Computed values

[LAK on r2SCAN geometries] a-In-Ga-O (cation ratio In:Ga = 2:1), O atom (bonded to 4 In; 2.73 Å from the defect) at an O vacancy holding two H (charge +2; as one H on metal and a hydroxyl; the missing O was bonded to 4 In; nearest metals In at 2.1 Å, In at 2.2 Å, In at 2.5 Å, In at 2.6 Å and Ga at 3.6 Å) (remark: such values missed their lab check; a learned potential made the glass): quadrupole coupling C_Q of ¹⁷O = -2.65 MHz
[LAK on r2SCAN geometries] a-Ga-Zn-O (cation ratio Ga:Zn = 2:1), O atom (bonded to 3 Ga; 3.22 Å from the defect) at interstitial H (charge -1; as a hydroxyl; nearest metals Ga at 2.3 Å, Zn at 2.5 Å, Ga at 2.7 Å, Zn at 2.8 Å and Ga at 2.9 Å) (remark: such values missed their lab check; a learned potential made the glass; metals trap two of the electrons): quadrupole coupling C_Q of ¹⁷O = 5.07 MHz
[r2SCAN] a-In–Ga–Zn–O with cation ratio In:Ga:Zn = 1:4:1, O atom (bonded to 3 Ga; 3.94 Å from the defect) at interstitial H (charge +1; as a hydroxyl; nearest metals Ga at 2.5 Å, Ga at 2.6 Å, Ga at 2.6 Å, Ga at 3.1 Å and Ga at 3.2 Å) (remark: such values missed their lab check; a learned potential made the glass): quadrupole coupling C_Q of ¹⁷O = 4.71 MHz, field-gradient asymmetry η = 0.19
[HSE06 on r2SCAN geometries] a-Ga-Zn-O (cation ratio Ga:Zn = 5:1), O atom (bonded to 3 Ga; 2.36 Å from the defect) at interstitial H (charge -1; as a hydroxyl; nearest metals Ga at 2.4 Å, Ga at 2.6 Å, Ga at 2.7 Å, Zn at 3.0 Å and Ga at 3.2 Å) (remark: such values missed their lab check; a learned potential made the glass; metals trap two of the electrons): quadrupole coupling C_Q of ¹⁷O = 6.03 MHz
[r2SCAN with semicore states] a-In-Ga-O (cation ratio In:Ga = 1:2), O atom (bonded to 1 In and 3 Ga at 1.93 to 2.43 Å), quenched structure 3, no defects (remark: such values missed their lab check; a learned potential made the glass; the sign means little, as η is near 1): quadrupole coupling C_Q of ¹⁷O = 2.86 MHz
[HSE06 on r2SCAN geometries] a-In–Ga–Zn–O with cation ratio In:Ga:Zn = 3:2:1, O atom (neighbours Ga at 1.91 Å (which has 3 O), Ga at 2.06 Å (6 O), In at 2.16 Å (4 O), In at 2.29 Å (6 O); 3.27 Å from the defect) at an O vacancy holding one H (charge -1; as H on metal; the missing O was bonded to 1 In, 2 Ga and 1 Zn; nearest metals Ga at 1.8 Å, In at 1.9 Å, Ga at 2.3 Å, Zn at 2.3 Å and Ga at 3.5 Å) (remark: such values missed their lab check; a learned potential made the glass; metals trap two of the electrons, and in HSE06 such forms are almost never as stable as charge +1): quadrupole coupling C_Q of ¹⁷O = 2.89 MHz, field-gradient asymmetry η = 0.21
[r2SCAN] a-In-Ga-O (cation ratio In:Ga = 1:5), O atom (neighbours Ga at 1.82 Å (which has 4 O), Ga at 1.83 Å (4 O), Ga at 2.08 Å (3 O); 3.13 Å from the defect) at an O vacancy holding one H (charge -1; as H on metal; the missing O was bonded to 4 Ga; nearest metals Ga at 1.4 Å, Ga at 1.8 Å, Ga at 2.3 Å, Ga at 2.5 Å and Ga at 3.3 Å) (remark: such values missed their lab check; a learned potential made the glass; it may ionize in a larger cell; metals trap two of the electrons, and in HSE06 such forms are almost never as stable as charge +1; the sign means little, as η is near 1): quadrupole coupling C_Q of ¹⁷O = 5.24 MHz, field-gradient asymmetry η = 0.88
[LAK on r2SCAN geometries] a-In-Zn-O (cation ratio In:Zn = 5:1), O atom (bonded to 4 In; 3.50 Å from the defect) at interstitial H (charge -1; as H on metal; nearest metals In at 1.9 Å, In at 2.0 Å, In at 2.9 Å, In at 3.1 Å and In at 3.3 Å) (remark: such values missed their lab check; a learned potential made the glass; usually not the lowest form at this charge; includes a lasting rearrangement of the glass): quadrupole coupling C_Q of ¹⁷O = 2.10 MHz
[r2SCAN with semicore states] a-Ga-Zn-O (cation ratio Ga:Zn = 1:1), O atom (bonded to 2 Ga and 2 Zn at 1.92 to 2.09 Å), quenched structure 8, no defects (remark: such values missed their lab check; a learned potential made the glass): quadrupole coupling C_Q of ¹⁷O = 3.16 MHz
[LAK on r2SCAN geometries] a-In–Ga–Zn–O with cation ratio In:Ga:Zn = 2:3:1, O atom (of a hydroxyl; neighbours Ga at 1.93 Å (which has 4 O), Ga at 2.17 Å (5 O); H at 0.971 Å; 0.97 Å from the defect) at interstitial H (charge +1; as a hydroxyl; nearest metals Ga at 2.4 Å, Ga at 2.7 Å, Ga at 2.7 Å, Ga at 3.4 Å and In at 3.5 Å) (remark: such values missed their lab check; a learned potential made the glass): quadrupole coupling C_Q of ¹⁷O = -5.99 MHz, field-gradient asymmetry η = 0.51
[r2SCAN] a-In-Zn-O (cation ratio In:Zn = 2:1), O atom (bonded to 3 In and 1 Zn; 2.81 Å from the defect) at interstitial H (charge -1; as a hydroxyl; nearest metals Zn at 2.5 Å, In at 2.5 Å, Zn at 2.5 Å, In at 2.9 Å and Zn at 3.1 Å) (remark: such values missed their lab check; a learned potential made the glass; it may ionize in a larger cell; metals trap two of the electrons, and in HSE06 such forms are almost never as stable as charge +1): quadrupole coupling C_Q of ¹⁷O = 3.25 MHz, field-gradient asymmetry η = 0.72
[HSE06 on r2SCAN geometries] a-InGaZnO₄ at a low density of 5.24 g/cm³, O atom (bonded to 3 In and 1 Zn; 3.43 Å from the defect) at an O vacancy holding two H (charge 0; as two H on metals; the missing O was bonded to 1 In, 1 Ga and 1 Zn; nearest metals Ga at 1.7 Å, Zn at 2.0 Å, In at 2.6 Å, Zn at 3.0 Å and In at 3.6 Å) (remark: such values missed their lab check; a learned potential made the glass; includes a lasting rearrangement of the glass): quadrupole coupling C_Q of ¹⁷O = 3.23 MHz